Q: What does PBEsol give for GaAlCO (space group P3m1) (+3.6% uniaxial strain along [0001], other dimensions held)?
A: The mean distance to the nearest neighbour is 1.947 Å, the shortest distance from C to its first shell of neighbours is 1.932 Å and the longest distance from C to its first shell of neighbours is 1.950 Å.

Task: estimate the PBEsol result for orthorhombic CoGe<sub>2</sub> (space group Cmce) (ε<sub>biax</sub> = +1% in the (001) plane, all other strains zero).
Answer: mean distance to the nearest neighbour 2.456 Å, shortest distance from Co to its first shell of neighbours 2.455 Å and longest distance from Co to its first shell of neighbours 2.530 Å

Task: estimate the PBE result for PdSi (space group Pnma) (on the lattice of NiSi).
Answer: mean distance to the nearest neighbour 2.335 Å and mean distance from the Pd site to its 10 nearest neighbours 2.493 Å

Task: estimate the PBEsol result for trigonal MgCd<sub>2</sub>S<sub>3</sub> (space group P3m1) (with the lattice vectors of MgZn<sub>2</sub>S<sub>3</sub>).
Answer: mean distance to the nearest neighbour 2.346 Å and mean distance from the Cd site to its 4 nearest neighbours 2.391 Å

Q: What does LDA give for a freestanding sheet of MoReSe<sub>4</sub> (biaxial in-plane strain ε = +0.5%)?
A: The mean distance to the nearest neighbour is 2.485 Å, the height between the outermost atoms is 3.551 Å, the shortest distance from Se to its first shell of neighbours is 2.465 Å and the longest distance from Se to its first shell of neighbours is 2.560 Å.

Task: estimate the PBEsol result for In2GaSb3 (space group P3m1) (+4.5% biaxial strain in the (10-10) plane, other dimensions held).
Answer: mean distance to the nearest neighbour 2.801 Å, shortest distance from Sb to its first shell of neighbours 2.746 Å and longest distance from Sb to its first shell of neighbours 2.930 Å

Q: What does PBE give for monoclinic HfWO<sub>5</sub> (space group Pc) (+4.5% shear, axes [010] and [100])?
A: The mean distance to the nearest neighbour is 1.890 Å, the shortest distance from W to its first shell of neighbours is 1.789 Å and the longest distance from W to its first shell of neighbours is 2.111 Å.

Q: What does PBEsol give for a freestanding sheet of WSSe (biaxial in-plane strain ε = +1%)?
A: The mean distance to the nearest neighbour is 2.444 Å, the height between the outermost atoms is 3.357 Å, the shortest distance from W to its first shell of neighbours is 2.400 Å and the longest distance from W to its first shell of neighbours is 2.534 Å.

Task: estimate the PBE result for a freestanding sheet of WSe<sub>2</sub> (biaxial in-plane strain ε = +2%).
Answer: mean distance to the nearest neighbour 2.562 Å, height between the outermost atoms 3.313 Å, shortest distance from Se to its first shell of neighbours 2.562 Å and longest distance from Se to its first shell of neighbours 2.562 Å

Task: estimate the PBEsol result for cubic Be<sub>2</sub>Ge (space group Fm-3m) (ε<sub>biax</sub> = +2.25% in the (110) plane, all other strains zero).
Answer: mean distance to the nearest neighbour 2.336 Å, shortest distance from Be to its first shell of neighbours 2.336 Å and longest distance from Be to its first shell of neighbours 2.353 Å

Task: estimate the PBEsol result for orthorhombic Fe<sub>5</sub>Ni<sub>3</sub> (space group C222) (ε<sub>biax</sub> = +2% in the (001) plane, all other strains zero).
Answer: mean distance to the nearest neighbour 2.453 Å, shortest distance from Ni to its first shell of neighbours 2.434 Å and longest distance from Ni to its first shell of neighbours 2.546 Å

Task: estimate the PBEsol result for a sheet of MnTe (on the lattice of CuTe).
Answer: mean distance to the nearest neighbour 2.507 Å, height between the outermost atoms 3.610 Å and mean distance from the Mn site to its 8 nearest neighbours 2.552 Å

Q: What does PBEsol give for cubic LaGdB<sub>12</sub> (space group Fm-3m) (+2% uniaxial deformation along [110], cell otherwise fixed)?
A: The mean distance to the nearest neighbour is 1.847 Å, the shortest distance from B to its first shell of neighbours is 1.639 Å and the longest distance from B to its first shell of neighbours is 1.767 Å.

Q: What does PBEsol give for rhombohedral ZrNbO<sub>4</sub> (space group R-3m) (-2.25% uniaxial deformation along [11-20], cell otherwise fixed)?
A: The mean distance to the nearest neighbour is 2.130 Å, the shortest distance from Nb to its first shell of neighbours is 2.119 Å and the longest distance from Nb to its first shell of neighbours is 2.145 Å.

Task: estimate the PBE result for monoclinic Co<sub>3</sub>PtNi<sub>4</sub>Si<sub>4</sub> (space group Pm) (+2.4% shear, axes [010] and [100]).
Answer: mean distance to the nearest neighbour 2.311 Å, shortest distance from Ni to its first shell of neighbours 2.323 Å and longest distance from Ni to its first shell of neighbours 2.792 Å

Q: What does r2SCAN give for rhombohedral Li<sub>2</sub>Mn<sub>3</sub>GaO<sub>8</sub> (space group R-3m) (+2.25% shear, axes [11-20] and [0001])?
A: The mean distance to the nearest neighbour is 1.919 Å, the shortest distance from O to its first shell of neighbours is 1.909 Å and the longest distance from O to its first shell of neighbours is 2.004 Å.

Task: estimate the PBEsol result for rutile SnO2 (space group P42/mnm) (+2.25% shear strain between [100] and [001]).
Answer: mean distance to the nearest neighbour 2.064 Å, shortest distance from Sn to its first shell of neighbours 2.064 Å and longest distance from Sn to its first shell of neighbours 2.082 Å

Q: What does PBE give for HfTiNi2Si4 (space group Pm) (+2% uniaxial strain along [100], other dimensions held)?
A: The mean distance to the nearest neighbour is 2.446 Å, the shortest distance from Hf to its first shell of neighbours is 2.699 Å and the longest distance from Hf to its first shell of neighbours is 3.139 Å.

Q: What does PBE give for orthorhombic RuWCN (space group Pmm2) (with the lattice vectors of TaWCN)?
A: The mean distance to the nearest neighbour is 2.179 Å and the mean distance from the Ru site to its 6 nearest neighbours is 2.253 Å.

Q: What does PBE+D3(BJ) give for trigonal HfSTe (space group P3m1) (+2% uniaxial deformation along [11-20], cell otherwise fixed)?
A: The mean distance to the nearest neighbour is 2.646 Å, the shortest distance from S to its first shell of neighbours is 2.531 Å and the longest distance from S to its first shell of neighbours is 2.541 Å.

Q: What does PBE give for monoclinic Ba<sub>2</sub>SrSn<sub>3</sub>O<sub>9</sub> (space group Pm) (with the lattice vectors of Ba<sub>2</sub>SrTi<sub>3</sub>O<sub>9</sub>)?
A: The mean distance to the nearest neighbour is 2.171 Å and the mean distance from the Sn site to its 6 nearest neighbours is 2.017 Å.

Q: What does PBE give for tetragonal Ba<sub>3</sub>TaTi<sub>2</sub>O<sub>9</sub> (space group P4/mmm) (+2% uniaxial deformation along [110], cell otherwise fixed)?
A: The mean distance to the nearest neighbour is 2.181 Å, the shortest distance from Ba to its first shell of neighbours is 2.807 Å and the longest distance from Ba to its first shell of neighbours is 3.008 Å.

Q: What does LDA give for cubic Na<sub>2</sub>O (space group Pn-3m) (with the lattice vectors of Ag<sub>2</sub>O)?
A: The mean distance to the nearest neighbour is 2.009 Å and the mean distance from the Na site to its 2 nearest neighbours is 2.009 Å.

Task: estimate the PBEsol result for cubic Cu<sub>2</sub>IrGa (space group Fm-3m) (with the lattice vectors of Cu<sub>2</sub>CoGa).
Answer: mean distance to the nearest neighbour 2.471 Å and mean distance from the Ir site to its 8 nearest neighbours 2.471 Å

Task: estimate the PBEsol result for a freestanding sheet of C (uniaxially strained in-plane by +2%, normal to a shortest lattice vector, remaining dimensions unchanged) (remark: doubtful: the k-mesh, or the interpolation on it, may be too coarse).
Answer: mean distance to the nearest neighbour 1.429 Å, shortest distance from C to its first shell of neighbours 1.429 Å and longest distance from C to its first shell of neighbours 1.447 Å

Task: estimate the PBEsol result for tetragonal ordered In<sub>0.5</sub>Al<sub>0.5</sub>Sb (space group P-4m2) (+1% uniaxial deformation along [100], cell otherwise fixed).
Answer: mean distance to the nearest neighbour 2.724 Å, shortest distance from Al to its first shell of neighbours 2.693 Å and longest distance from Al to its first shell of neighbours 2.701 Å

Task: estimate the LDA result for stishovite (SiO2) (space group P42/mnm) (+4.5% shear strain between [001] and [110]).
Answer: mean distance to the nearest neighbour 1.748 Å, shortest distance from O to its first shell of neighbours 1.733 Å and longest distance from O to its first shell of neighbours 1.802 Å

Task: estimate the PBE result for trigonal BiScO<sub>3</sub> (space group P3m1) (with the lattice vectors of LuScO<sub>3</sub>).
Answer: mean distance to the nearest neighbour 2.153 Å and mean distance from the Bi site to its 7 nearest neighbours 2.369 Å

Task: estimate the PBEsol result for rhombohedral TaBGe<sub>2</sub> (space group R3m) (with the lattice vectors of VBGe<sub>2</sub>).
Answer: mean distance to the nearest neighbour 2.311 Å and mean distance from the Ta site to its 3 nearest neighbours 2.234 Å

Q: What does PBE give for C15 NbCo2 (space group Fd-3m) (+3% biaxial strain in the (001) plane, other dimensions held)?
A: The mean distance to the nearest neighbour is 2.541 Å, the shortest distance from Nb to its first shell of neighbours is 2.801 Å and the longest distance from Nb to its first shell of neighbours is 2.968 Å.

Task: estimate the r2SCAN result for In2TeS (space group Ima2) (+2% uniaxial strain along [100], other dimensions held).
Answer: mean distance to the nearest neighbour 2.835 Å, shortest distance from S to its first shell of neighbours 2.505 Å and longest distance from S to its first shell of neighbours 2.505 Å

Task: estimate the PBEsol result for monoclinic SiAl<sub>5</sub> (space group C2/m) (with the lattice vectors of GaAl<sub>5</sub>).
Answer: mean distance to the nearest neighbour 2.786 Å and mean distance from the Si site to its 12 nearest neighbours 2.840 Å